Simulation summary

ZrPtGeSi (Pmn2<sub>1</sub>, #31) by DFT (r2SCAN) (remark: doubtful: the result may have an error that comes from the set-up or the analysis) => average nearest-neighbor distance at the 7-coordinate Pt site 2.659 Å